Relaxed structures from a DFT study of the reaction Si-H* + Si3H8 → Si-SiH2(SiH3)* + SiH4 (ligand exchange on a hydrogen-ended surface) on Si(100)-(2×1), with one H on each dimer atom

They can include metastable forms, forms that only their symmetry keeps from distorting, and reference structures, such as a clean host or a free molecule. Many lattices were held, and may come from another functional. Learned potentials proposed many of the starting structures, and made any amorphous part.

A slab (32 H and 59 Si atoms), relaxed in r2SCAN+rVV10 with the first 32 atoms held:
91
Lattice="10.8715 0 0 0 10.8715 0 0 0 27.5" pbc="T T F"
H 0.806 0.806 6.006
H 6.239 0.804 6
H 1.912 1.912 6.006
H 7.35 1.914 6
H 3.524 3.524 6.006
H 8.957 3.522 6
H 4.63 4.63 6.006
H 10.068 4.632 6
H 0.804 6.239 6
H 6.242 6.242 6.006
H 7.348 7.348 6.006
H 1.914 7.35 6
H 3.522 8.957 6
H 8.959 8.959 6.006
H 4.632 10.068 6
H 10.066 10.066 6.006
Si 0 0 6.928
Si 5.436 0 6.928
Si 2.718 2.718 6.928
Si 8.154 2.718 6.928
Si 0 5.436 6.928
Si 5.436 5.436 6.928
Si 2.718 8.154 6.928
Si 8.154 8.154 6.928
Si 4.077 1.359 8.287
Si 9.513 1.359 8.287
Si 1.359 4.077 8.287
Si 6.795 4.077 8.287
Si 4.077 6.795 8.287
Si 9.513 6.795 8.287
Si 1.359 9.513 8.287
Si 6.795 9.513 8.287
Si 8.13 0.023 9.643
Si 5.459 2.693 9.641
Si 10.848 2.743 9.641
Si 8.177 5.415 9.641
Si 2.693 5.46 9.643
Si 0.021 8.131 9.643
Si 5.414 8.178 9.643
Si 2.745 10.848 9.639
Si 1.364 1.36 10.907
Si 4.075 4.074 10.911
Si 6.797 6.797 10.916
Si 9.509 9.511 10.919
Si 6.793 1.357 11.083
Si 9.512 4.081 11.079
Si 1.356 6.796 11.083
Si 4.079 9.514 11.082
Si 0.01 0 12.218
Si 2.717 2.717 12.228
Si 5.436 5.431 12.22
Si 8.147 8.156 12.241
Si 5.434 0.001 12.489
Si 8.151 2.723 12.475
Si 10.867 5.439 12.486
Si 2.717 8.156 12.477
Si 9.6 1.291 13.694
Si 3.997 1.438 13.726
Si 1.433 4 13.719
Si 6.715 4.154 13.718
Si 4.152 6.714 13.703
Si 9.431 6.873 13.733
Si 6.862 9.436 13.741
Si 1.286 9.593 13.718
Si 2.208 0.509 14.944
Si 0.505 2.21 14.937
Si 4.924 3.23 14.938
Si 3.223 4.933 14.93
Si 7.639 5.939 14.945
Si 5.928 7.632 14.941
Si 10.37 8.668 14.939
Si 8.678 10.379 14.908
H 2.581 0.129 16.339
H 0.115 2.587 16.327
H 5.298 2.863 16.335
H 2.848 5.318 16.323
H 8.008 5.552 16.339
H 5.501 7.972 16.33
H 10.747 8.305 16.337
H 8.339 10.824 16.291
H 5.652 10.683 16.552
H 7.986 8.26 17.234
Si 6.123 10.757 17.961
H 10.376 10.841 17.996
H 6.708 1.233 18.181
Si 7.734 9.11 18.43
H 4.945 10.608 18.855
Si 9.753 10.076 19.107
H 7.239 8.214 19.512
H 10.711 9.035 19.557
H 9.498 0.139 20.233

A slab (32 H and 59 Si atoms), relaxed in r2SCAN+rVV10 with the first 32 atoms held:
91
Lattice="10.8715 0 0 0 10.8715 0 0 0 27.5" pbc="T T F"
H 0.806 0.806 6.006
H 6.239 0.804 6
H 1.912 1.912 6.006
H 7.35 1.914 6
H 3.524 3.524 6.006
H 8.957 3.522 6
H 4.63 4.63 6.006
H 10.068 4.632 6
H 0.804 6.239 6
H 6.242 6.242 6.006
H 7.348 7.348 6.006
H 1.914 7.35 6
H 3.522 8.957 6
H 8.959 8.959 6.006
H 4.632 10.068 6
H 10.066 10.066 6.006
Si 0 0 6.928
Si 5.436 0 6.928
Si 2.718 2.718 6.928
Si 8.154 2.718 6.928
Si 0 5.436 6.928
Si 5.436 5.436 6.928
Si 2.718 8.154 6.928
Si 8.154 8.154 6.928
Si 4.077 1.359 8.287
Si 9.513 1.359 8.287
Si 1.359 4.077 8.287
Si 6.795 4.077 8.287
Si 4.077 6.795 8.287
Si 9.513 6.795 8.287
Si 1.359 9.513 8.287
Si 6.795 9.513 8.287
Si 8.128 0.027 9.642
Si 5.459 2.695 9.644
Si 10.848 2.74 9.641
Si 8.179 5.408 9.641
Si 2.696 5.458 9.642
Si 0.023 8.133 9.642
Si 5.413 8.178 9.639
Si 2.74 10.85 9.644
Si 1.355 1.36 10.919
Si 4.076 4.075 10.917
Si 6.794 6.791 10.905
Si 9.512 9.519 10.913
Si 6.795 1.362 11.087
Si 9.51 4.067 11.082
Si 1.36 6.795 11.078
Si 4.084 9.518 11.078
Si 10.861 0.008 12.238
Si 2.718 2.715 12.233
Si 5.438 5.437 12.226
Si 8.153 8.151 12.212
Si 5.439 0.004 12.489
Si 8.152 2.714 12.498
Si 0 5.428 12.47
Si 2.725 8.159 12.469
Si 4.001 1.439 13.735
Si 1.432 4.001 13.717
Si 6.717 4.159 13.726
Si 4.154 6.725 13.711
Si 9.44 6.868 13.693
Si 6.884 9.432 13.71
Si 1.295 9.595 13.703
Si 9.582 1.28 13.756
Si 2.205 0.508 14.942
Si 0.511 2.214 14.949
Si 4.916 3.248 14.937
Si 3.215 4.945 14.929
Si 7.652 5.958 14.921
Si 5.945 7.65 14.928
Si 10.389 8.645 14.899
Si 8.675 10.33 14.959
H 2.554 0.122 16.34
H 5.161 0.109 16.328
H 0.156 2.593 16.349
H 5.278 2.903 16.34
H 2.838 5.325 16.323
H 8.047 5.616 16.317
H 5.578 8.02 16.328
H 10.764 8.261 16.293
H 8.064 2.785 16.888
Si 8.113 10.367 17.234
Si 5.88 0.077 17.629
H 8.273 8.947 17.662
H 9.074 0.304 18.031
Si 8.169 3.491 18.191
H 9.386 4.334 18.192
H 5.743 1.407 18.275
H 6.969 4.335 18.391
H 5.232 9.932 18.497
H 8.263 2.492 19.279

A slab (32 H and 59 Si atoms), relaxed in r2SCAN+rVV10 with the first 32 atoms held:
91
Lattice="10.8715 0 0 0 10.8715 0 0 0 27.5" pbc="T T F"
H 0.806 0.806 6.005
H 6.239 0.804 6
H 1.912 1.912 6.005
H 7.35 1.914 6
H 3.524 3.524 6.005
H 8.957 3.522 6
H 4.63 4.63 6.005
H 10.068 4.632 6
H 0.804 6.239 6
H 6.242 6.242 6.005
H 7.348 7.348 6.005
H 1.914 7.35 6
H 3.522 8.957 6
H 8.959 8.959 6.005
H 4.632 10.068 6
H 10.066 10.066 6.005
Si 0 0 6.928
Si 5.436 0 6.928
Si 2.718 2.718 6.928
Si 8.154 2.718 6.928
Si 0 5.436 6.928
Si 5.436 5.436 6.928
Si 2.718 8.154 6.928
Si 8.154 8.154 6.928
Si 4.077 1.359 8.287
Si 9.513 1.359 8.287
Si 1.359 4.077 8.287
Si 6.795 4.077 8.287
Si 4.077 6.795 8.287
Si 9.513 6.795 8.287
Si 1.359 9.513 8.287
Si 6.795 9.513 8.287
Si 8.13 0.023 9.643
Si 5.459 2.694 9.642
Si 10.847 2.741 9.641
Si 8.177 5.412 9.64
Si 2.695 5.458 9.642
Si 0.022 8.13 9.641
Si 5.413 8.178 9.641
Si 2.743 10.849 9.64
Si 1.361 1.36 10.91
Si 4.077 4.074 10.914
Si 6.795 6.794 10.912
Si 9.512 9.511 10.915
Si 6.794 1.359 11.084
Si 9.508 4.073 11.081
Si 1.358 6.794 11.08
Si 4.081 9.517 11.08
Si 0.004 0 12.223
Si 2.717 2.715 12.229
Si 5.439 5.432 12.226
Si 8.152 8.152 12.23
Si 5.438 0.003 12.49
Si 8.15 2.716 12.488
Si 10.866 5.431 12.476
Si 2.722 8.158 12.472
Si 9.595 1.281 13.717
Si 3.997 1.437 13.73
Si 1.427 3.998 13.714
Si 6.716 4.154 13.731
Si 4.154 6.722 13.704
Si 9.433 6.862 13.716
Si 6.872 9.434 13.728
Si 1.29 9.59 13.711
Si 2.207 0.505 14.942
Si 0.507 2.209 14.941
Si 4.903 3.249 14.93
Si 3.208 4.948 14.922
Si 7.645 5.944 14.947
Si 5.938 7.641 14.934
Si 10.383 8.643 14.923
Si 8.691 10.342 14.915
H 2.577 0.121 16.336
H 5.573 0.069 16.266
H 7.941 2.507 16.345
H 0.129 2.587 16.334
H 5.236 2.908 16.345
H 2.837 5.326 16.318
H 8.021 5.573 16.343
H 5.532 8.009 16.322
H 10.753 8.276 16.322
H 8.362 10.699 16.326
Si 5.946 0.382 17.675
Si 7.579 2.072 17.72
H 7.792 8.672 17.991
H 4.717 0.868 18.363
H 8.812 1.58 18.387
H 7.08 3.254 18.47
Si 6.705 9.327 18.764
H 5.61 8.345 18.966
H 7.244 9.711 20.094

A slab (32 H and 59 Si atoms), relaxed in r2SCAN+rVV10 with the first 32 atoms held:
91
Lattice="10.8715 0 0 0 10.8715 0 0 0 27.5" pbc="T T F"
H 0.806 0.806 6.005
H 6.239 0.804 6
H 1.912 1.912 6.005
H 7.35 1.914 6
H 3.524 3.524 6.005
H 8.957 3.522 6
H 4.63 4.63 6.005
H 10.068 4.632 6
H 0.804 6.239 6
H 6.242 6.242 6.005
H 7.348 7.348 6.005
H 1.914 7.35 6
H 3.522 8.957 6
H 8.959 8.959 6.005
H 4.632 10.068 6
H 10.066 10.066 6.005
Si 0 0 6.928
Si 5.436 0 6.928
Si 2.718 2.718 6.928
Si 8.154 2.718 6.928
Si 0 5.436 6.928
Si 5.436 5.436 6.928
Si 2.718 8.154 6.928
Si 8.154 8.154 6.928
Si 4.077 1.359 8.287
Si 9.513 1.359 8.287
Si 1.359 4.077 8.287
Si 6.795 4.077 8.287
Si 4.077 6.795 8.287
Si 9.513 6.795 8.287
Si 1.359 9.513 8.287
Si 6.795 9.513 8.287
Si 8.13 0.023 9.642
Si 5.46 2.694 9.643
Si 10.848 2.741 9.641
Si 8.177 5.411 9.641
Si 2.695 5.458 9.641
Si 0.023 8.131 9.642
Si 5.413 8.179 9.64
Si 2.742 10.849 9.641
Si 1.359 1.359 10.912
Si 4.077 4.076 10.915
Si 6.796 6.796 10.91
Si 9.511 9.513 10.915
Si 6.796 1.359 11.084
Si 9.51 4.072 11.079
Si 1.359 6.794 11.08
Si 4.082 9.517 11.08
Si 10.869 0.003 12.227
Si 2.719 2.715 12.228
Si 5.438 5.439 12.224
Si 8.152 8.152 12.228
Si 5.441 0.001 12.488
Si 8.154 2.715 12.487
Si 10.868 5.43 12.475
Si 2.724 8.157 12.473
Si 9.591 1.28 13.73
Si 4.001 1.435 13.726
Si 1.429 3.997 13.714
Si 6.72 4.16 13.718
Si 4.157 6.726 13.712
Si 9.436 6.863 13.713
Si 6.874 9.432 13.729
Si 1.289 9.59 13.707
Si 2.208 0.504 14.935
Si 0.509 2.21 14.945
Si 4.909 3.254 14.914
Si 3.209 4.946 14.923
Si 7.648 5.943 14.942
Si 5.943 7.644 14.944
Si 10.385 8.642 14.922
Si 8.686 10.337 14.928
H 2.579 0.105 16.326
H 5.503 0.151 16.278
H 7.962 2.495 16.324
H 0.136 2.59 16.34
H 5.266 2.923 16.325
H 2.841 5.311 16.323
H 8.029 5.564 16.334
H 5.557 8.018 16.336
H 10.762 8.271 16.318
H 8.348 10.671 16.344
Si 5.845 0.51 17.684
Si 7.537 2.142 17.705
H 3.282 2.363 18.062
H 6.339 10.142 18.347
H 8.725 1.647 18.449
H 7.058 3.385 18.366
Si 3.938 1.26 18.811
H 2.948 0.171 19.014
H 4.349 1.781 20.14

A slab (32 H and 59 Si atoms), relaxed in r2SCAN+rVV10 with the first 32 atoms held:
91
Lattice="10.8715 0 0 0 10.8715 0 0 0 27.5" pbc="T T F"
H 0.806 0.806 6.005
H 6.239 0.804 6
H 1.912 1.912 6.005
H 7.35 1.914 6
H 3.524 3.524 6.005
H 8.957 3.522 6
H 4.63 4.63 6.005
H 10.068 4.632 6
H 0.804 6.239 6
H 6.242 6.242 6.005
H 7.348 7.348 6.005
H 1.914 7.35 6
H 3.522 8.957 6
H 8.959 8.959 6.005
H 4.632 10.068 6
H 10.066 10.066 6.005
Si 0 0 6.928
Si 5.436 0 6.928
Si 2.718 2.718 6.928
Si 8.154 2.718 6.928
Si 0 5.436 6.928
Si 5.436 5.436 6.928
Si 2.718 8.154 6.928
Si 8.154 8.154 6.928
Si 4.077 1.359 8.287
Si 9.513 1.359 8.287
Si 1.359 4.077 8.287
Si 6.795 4.077 8.287
Si 4.077 6.795 8.287
Si 9.513 6.795 8.287
Si 1.359 9.513 8.287
Si 6.795 9.513 8.287
Si 8.13 0.023 9.642
Si 5.459 2.691 9.639
Si 10.848 2.742 9.642
Si 8.177 5.415 9.642
Si 2.693 5.459 9.641
Si 0.02 8.13 9.641
Si 5.413 8.178 9.643
Si 2.744 10.848 9.641
Si 1.363 1.36 10.911
Si 4.075 4.071 10.908
Si 6.797 6.798 10.917
Si 9.511 9.511 10.916
Si 6.793 1.357 11.082
Si 9.512 4.08 11.081
Si 1.354 6.795 11.079
Si 4.079 9.515 11.083
Si 0.006 -0.001 12.22
Si 2.719 2.718 12.231
Si 5.436 5.427 12.215
Si 8.151 8.159 12.241
Si 5.436 0.002 12.49
Si 8.151 2.72 12.477
Si 10.868 5.439 12.486
Si 2.713 8.156 12.473
Si 9.594 1.284 13.701
Si 3.999 1.438 13.73
Si 1.435 4.002 13.72
Si 6.713 4.15 13.717
Si 4.145 6.708 13.692
Si 9.434 6.875 13.732
Si 6.871 9.444 13.742
Si 1.283 9.591 13.717
Si 2.206 0.509 14.94
Si 0.503 2.211 14.932
Si 4.927 3.231 14.946
Si 3.225 4.934 14.935
Si 7.638 5.937 14.938
Si 5.927 7.629 14.91
Si 10.37 8.668 14.944
Si 8.677 10.379 14.938
H 2.572 0.132 16.337
H 0.116 2.584 16.324
H 5.309 2.865 16.342
H 2.849 5.328 16.325
H 8.001 5.555 16.336
H 5.481 7.966 16.294
H 10.756 8.299 16.337
H 8.341 10.808 16.326
H 5.645 10.697 16.592
H 8.044 8.299 17.158
Si 5.589 10.174 17.983
H 5.449 6.004 18.157
H 4.255 9.551 18.187
Si 7.273 8.587 18.399
H 5.715 0.45 18.92
Si 6.358 6.582 19.18
H 8.239 9.122 19.398
H 7.418 5.588 19.486
H 5.572 6.833 20.415

A slab (32 H and 59 Si atoms), relaxed in r2SCAN+rVV10 with the first 32 atoms held:
91
Lattice="10.8715 0 0 0 10.8715 0 0 0 27.5" pbc="T T F"
H 0.806 0.806 6.006
H 6.239 0.804 6
H 1.912 1.912 6.006
H 7.35 1.914 6
H 3.524 3.524 6.006
H 8.957 3.522 6
H 4.63 4.63 6.006
H 10.068 4.632 6
H 0.804 6.239 6
H 6.242 6.242 6.006
H 7.348 7.348 6.006
H 1.914 7.35 6
H 3.522 8.957 6
H 8.959 8.959 6.006
H 4.632 10.068 6
H 10.066 10.066 6.006
Si 0 0 6.928
Si 5.436 0 6.928
Si 2.718 2.718 6.928
Si 8.154 2.718 6.928
Si 0 5.436 6.928
Si 5.436 5.436 6.928
Si 2.718 8.154 6.928
Si 8.154 8.154 6.928
Si 4.077 1.359 8.287
Si 9.513 1.359 8.287
Si 1.359 4.077 8.287
Si 6.795 4.077 8.287
Si 4.077 6.795 8.287
Si 9.513 6.795 8.287
Si 1.359 9.513 8.287
Si 6.795 9.513 8.287
Si 8.13 0.024 9.644
Si 5.46 2.694 9.643
Si 10.848 2.74 9.642
Si 8.177 5.411 9.64
Si 2.696 5.458 9.643
Si 0.023 8.131 9.642
Si 5.413 8.178 9.641
Si 2.742 10.849 9.641
Si 1.36 1.359 10.914
Si 4.078 4.076 10.916
Si 6.795 6.792 10.911
Si 9.512 9.513 10.916
Si 6.795 1.36 11.086
Si 9.508 4.071 11.081
Si 1.359 6.796 11.08
Si 4.081 9.517 11.08
Si 0.001 0.001 12.23
Si 2.72 2.715 12.228
Si 5.438 5.436 12.229
Si 8.152 8.149 12.225
Si 5.437 0.003 12.489
Si 8.15 2.716 12.492
Si 10.867 5.431 12.473
Si 2.722 8.159 12.475
Si 9.592 1.28 13.728
Si 3.998 1.438 13.732
Si 1.43 4 13.708
Si 6.716 4.157 13.731
Si 4.155 6.726 13.713
Si 9.435 6.862 13.713
Si 6.871 9.429 13.72
Si 1.291 9.592 13.716
Si 2.209 0.507 14.948
Si 0.51 2.214 14.938
Si 4.903 3.251 14.932
Si 3.206 4.948 14.924
Si 7.648 5.945 14.945
Si 5.942 7.645 14.943
Si 10.383 8.641 14.924
Si 8.684 10.333 14.915
H 2.578 0.127 16.344
H 5.634 0.193 16.294
H 0.141 2.615 16.327
H 8.07 2.565 16.28
H 5.243 2.916 16.346
H 2.829 5.321 16.319
H 8.03 5.573 16.339
H 5.559 8.021 16.335
H 10.75 8.273 16.323
H 8.329 10.663 16.326
Si 6.051 0.536 17.68
Si 7.734 2.175 17.679
H 10.336 0.354 18.015
H 6.54 10.164 18.332
H 4.855 1.017 18.421
H 7.234 3.395 18.372
Si 9.652 1.422 18.789
H 10.611 2.532 19.019
H 9.255 0.862 20.107

A slab (28 H and 58 Si atoms), relaxed in r2SCAN+rVV10 with the first 32 atoms held:
86
Lattice="10.8715 0 0 0 10.8715 0 0 0 27.5" pbc="T T F"
H 0.806 0.806 6.005
H 6.239 0.804 6
H 1.912 1.912 6.005
H 7.35 1.914 6
H 3.524 3.524 6.005
H 8.957 3.522 6
H 4.63 4.63 6.005
H 10.068 4.632 6
H 0.804 6.239 6
H 6.242 6.242 6.005
H 7.348 7.348 6.005
H 1.914 7.35 6
H 3.522 8.957 6
H 8.959 8.959 6.005
H 4.632 10.068 6
H 10.066 10.066 6.005
Si 0 0 6.928
Si 5.436 0 6.928
Si 2.718 2.718 6.928
Si 8.154 2.718 6.928
Si 0 5.436 6.928
Si 5.436 5.436 6.928
Si 2.718 8.154 6.928
Si 8.154 8.154 6.928
Si 4.077 1.359 8.287
Si 9.513 1.359 8.287
Si 1.359 4.077 8.287
Si 6.795 4.077 8.287
Si 4.077 6.795 8.287
Si 9.513 6.795 8.287
Si 1.359 9.513 8.287
Si 6.795 9.513 8.287
Si 8.13 0.024 9.642
Si 5.46 2.694 9.64
Si 10.848 2.741 9.643
Si 8.178 5.409 9.639
Si 2.694 5.46 9.642
Si 0.024 8.132 9.641
Si 5.412 8.178 9.642
Si 2.74 10.849 9.642
Si 1.357 1.358 10.917
Si 4.078 4.076 10.911
Si 6.794 6.788 10.907
Si 9.513 9.513 10.913
Si 6.795 1.361 11.082
Si 9.512 4.076 11.083
Si 1.358 6.797 11.081
Si 4.075 9.514 11.082
Si 10.865 0.003 12.234
Si 2.723 2.715 12.225
Si 5.434 5.436 12.225
Si 8.156 8.143 12.215
Si 5.437 0.001 12.48
Si 8.151 2.72 12.486
Si 10.87 5.438 12.48
Si 2.714 8.157 12.482
Si 9.583 1.285 13.731
Si 4.003 1.437 13.725
Si 1.44 4.003 13.709
Si 6.715 4.158 13.722
Si 4.154 6.72 13.715
Si 9.433 6.873 13.722
Si 6.879 9.428 13.696
Si 1.278 9.594 13.724
Si 2.211 0.51 14.94
Si 0.514 2.217 14.93
Si 4.926 3.232 14.94
Si 3.224 4.933 14.933
Si 7.643 5.948 14.94
Si 5.942 7.653 14.93
Si 10.357 8.668 14.939
Si 8.646 10.365 14.948
H 2.583 0.135 16.337
H 0.156 2.616 16.321
H 5.3 2.866 16.338
H 2.842 5.311 16.326
H 8.018 5.57 16.335
H 5.557 8.037 16.32
H 10.731 8.29 16.334
H 6.447 0.458 16.967
Si 7.823 10.769 17.101
H 7.697 9.447 17.778
H 8.992 2.722 17.938
H 10.516 0.915 18.443
Si 9.091 1.329 18.44
H 8.582 1.29 19.835

A slab (28 H and 58 Si atoms), relaxed in r2SCAN+rVV10 with the first 32 atoms held:
86
Lattice="10.8715 0 0 0 10.8715 0 0 0 27.5" pbc="T T F"
H 0.806 0.806 6.005
H 6.239 0.804 6
H 1.912 1.912 6.005
H 7.35 1.914 6
H 3.524 3.524 6.005
H 8.957 3.522 6
H 4.63 4.63 6.005
H 10.068 4.632 6
H 0.804 6.239 6
H 6.242 6.242 6.005
H 7.348 7.348 6.005
H 1.914 7.35 6
H 3.522 8.957 6
H 8.959 8.959 6.005
H 4.632 10.068 6
H 10.066 10.066 6.005
Si 0 0 6.928
Si 5.436 0 6.928
Si 2.718 2.718 6.928
Si 8.154 2.718 6.928
Si 0 5.436 6.928
Si 5.436 5.436 6.928
Si 2.718 8.154 6.928
Si 8.154 8.154 6.928
Si 4.077 1.359 8.287
Si 9.513 1.359 8.287
Si 1.359 4.077 8.287
Si 6.795 4.077 8.287
Si 4.077 6.795 8.287
Si 9.513 6.795 8.287
Si 1.359 9.513 8.287
Si 6.795 9.513 8.287
Si 8.129 0.024 9.643
Si 5.459 2.694 9.642
Si 10.848 2.741 9.641
Si 8.177 5.412 9.642
Si 2.694 5.459 9.643
Si 0.022 8.131 9.642
Si 5.412 8.178 9.642
Si 2.744 10.848 9.641
Si 1.361 1.36 10.91
Si 4.077 4.075 10.911
Si 6.794 6.795 10.914
Si 9.513 9.512 10.916
Si 6.794 1.359 11.083
Si 9.511 4.076 11.082
Si 1.358 6.795 11.082
Si 4.076 9.513 11.083
Si 0.002 0.001 12.225
Si 2.717 2.717 12.226
Si 5.435 5.434 12.224
Si 8.152 8.155 12.231
Si 5.434 0.002 12.488
Si 8.152 2.717 12.485
Si 10.868 5.436 12.48
Si 2.715 8.157 12.481
Si 9.589 1.279 13.716
Si 3.995 1.439 13.725
Si 1.432 3.999 13.715
Si 6.713 4.154 13.722
Si 4.149 6.714 13.71
Si 9.431 6.871 13.722
Si 6.87 9.436 13.724
Si 1.281 9.595 13.72
Si 2.204 0.51 14.942
Si 0.502 2.214 14.936
Si 4.921 3.232 14.938
Si 3.219 4.931 14.932
Si 7.642 5.942 14.94
Si 5.936 7.642 14.93
Si 10.361 8.663 14.93
Si 8.658 10.366 14.95
H 2.58 0.132 16.337
H 0.131 2.605 16.327
H 5.289 2.865 16.337
H 2.84 5.311 16.326
H 8.016 5.567 16.335
H 5.544 8.016 16.32
H 10.736 8.295 16.329
Si 8.266 0.07 17.181
H 7.319 1.216 17.272
H 9.577 0.516 17.73
H 7.962 7.867 17.951
Si 7.494 9.165 18.503
H 6.011 9.153 18.555
H 8.018 9.308 19.886

A slab (28 H and 58 Si atoms), relaxed in r2SCAN+rVV10 with the first 32 atoms held:
86
Lattice="10.8715 0 0 0 10.8715 0 0 0 27.5" pbc="T T F"
H 0.806 0.806 6.005
H 6.239 0.804 6
H 1.912 1.912 6.005
H 7.35 1.914 6
H 3.524 3.524 6.005
H 8.957 3.522 6
H 4.63 4.63 6.005
H 10.068 4.632 6
H 0.804 6.239 6
H 6.242 6.242 6.005
H 7.348 7.348 6.005
H 1.914 7.35 6
H 3.522 8.957 6
H 8.959 8.959 6.005
H 4.632 10.068 6
H 10.066 10.066 6.005
Si 0 0 6.928
Si 5.436 0 6.928
Si 2.718 2.718 6.928
Si 8.154 2.718 6.928
Si 0 5.436 6.928
Si 5.436 5.436 6.928
Si 2.718 8.154 6.928
Si 8.154 8.154 6.928
Si 4.077 1.359 8.287
Si 9.513 1.359 8.287
Si 1.359 4.077 8.287
Si 6.795 4.077 8.287
Si 4.077 6.795 8.287
Si 9.513 6.795 8.287
Si 1.359 9.513 8.287
Si 6.795 9.513 8.287
Si 8.13 0.023 9.643
Si 5.46 2.693 9.644
Si 10.848 2.74 9.638
Si 8.177 5.411 9.641
Si 2.695 5.459 9.641
Si 0.022 8.131 9.643
Si 5.414 8.178 9.638
Si 2.743 10.848 9.641
Si 1.357 1.359 10.909
Si 4.077 4.076 10.914
Si 6.795 6.796 10.91
Si 9.511 9.513 10.918
Si 6.796 1.358 11.086
Si 9.509 4.068 11.079
Si 1.359 6.795 11.08
Si 4.085 9.515 11.078
Si -0.001 0.004 12.229
Si 2.715 2.715 12.224
Si 5.438 5.438 12.224
Si 8.149 8.153 12.229
Si 5.441 -0.001 12.49
Si 8.154 2.713 12.492
Si 10.868 5.428 12.471
Si 2.726 8.157 12.471
Si 9.592 1.277 13.736
Si 3.996 1.436 13.72
Si 1.429 3.997 13.713
Si 6.716 4.157 13.72
Si 4.156 6.723 13.711
Si 9.432 6.857 13.706
Si 6.875 9.432 13.736
Si 1.295 9.593 13.705
Si 2.211 0.505 14.942
Si 0.511 2.211 14.945
Si 4.91 3.243 14.921
Si 3.213 4.941 14.921
Si 7.647 5.941 14.942
Si 5.941 7.641 14.945
Si 10.381 8.643 14.897
Si 8.679 10.346 14.956
H 2.589 0.121 16.334
H 0.137 2.596 16.339
H 5.259 2.894 16.324
H 2.841 5.314 16.318
H 8.029 5.561 16.334
H 5.555 8.014 16.339
H 10.756 8.27 16.294
Si 8.471 10.555 17.278
H 9.834 0.026 17.776
H 5.568 0.858 17.772
H 7.27 2.578 17.786
H 8.149 9.189 17.782
Si 6.949 1.19 18.201
H 7.02 1.108 19.683

A slab (28 H and 58 Si atoms), relaxed in r2SCAN+rVV10 with the first 32 atoms held:
86
Lattice="10.8715 0 0 0 10.8715 0 0 0 27.5" pbc="T T F"
H 0.806 0.806 6.006
H 6.239 0.804 6
H 1.912 1.912 6.006
H 7.35 1.914 6
H 3.524 3.524 6.006
H 8.957 3.522 6
H 4.63 4.63 6.006
H 10.068 4.632 6
H 0.804 6.239 6
H 6.242 6.242 6.006
H 7.348 7.348 6.006
H 1.914 7.35 6
H 3.522 8.957 6
H 8.959 8.959 6.006
H 4.632 10.068 6
H 10.066 10.066 6.006
Si 0 0 6.928
Si 5.436 0 6.928
Si 2.718 2.718 6.928
Si 8.154 2.718 6.928
Si 0 5.436 6.928
Si 5.436 5.436 6.928
Si 2.718 8.154 6.928
Si 8.154 8.154 6.928
Si 4.077 1.359 8.287
Si 9.513 1.359 8.287
Si 1.359 4.077 8.287
Si 6.795 4.077 8.287
Si 4.077 6.795 8.287
Si 9.513 6.795 8.287
Si 1.359 9.513 8.287
Si 6.795 9.513 8.287
Si 8.13 0.025 9.642
Si 5.46 2.695 9.641
Si 10.848 2.741 9.644
Si 8.179 5.409 9.64
Si 2.695 5.459 9.643
Si 0.024 8.131 9.641
Si 5.412 8.176 9.643
Si 2.74 10.849 9.643
Si 1.357 1.358 10.917
Si 4.079 4.077 10.914
Si 6.794 6.787 10.909
Si 9.514 9.514 10.911
Si 6.797 1.364 11.082
Si 9.512 4.076 11.085
Si 1.358 6.795 11.081
Si 4.075 9.512 11.082
Si 10.866 0 12.233
Si 2.721 2.717 12.226
Si 5.437 5.433 12.232
Si 8.157 8.147 12.213
Si 5.438 0.003 12.476
Si 8.153 2.721 12.492
Si 10.87 5.438 12.483
Si 2.713 8.154 12.483
Si 9.585 1.279 13.731
Si 4.005 1.436 13.719
Si 1.439 4.001 13.716
Si 6.719 4.158 13.734
Si 4.152 6.719 13.718
Si 9.433 6.878 13.72
Si 6.88 9.433 13.692
Si 1.277 9.59 13.725
Si 2.217 0.505 14.935
Si 0.518 2.207 14.932
Si 4.926 3.226 14.941
Si 3.225 4.93 14.938
Si 7.64 5.962 14.94
Si 5.94 7.661 14.925
Si 10.353 8.67 14.944
Si 8.64 10.368 14.955
H 2.593 0.131 16.331
H 0.168 2.586 16.332
H 5.291 2.843 16.338
H 2.845 5.307 16.332
H 8.013 5.619 16.343
H 5.565 8.045 16.319
H 10.728 8.287 16.338
H 8.248 3.094 16.438
H 6.284 10.753 16.976
Si 7.763 0.048 17.066
Si 8.205 2.264 17.669
H 8.255 9.984 18.114
H 9.509 2.38 18.367
H 7.137 2.792 18.557
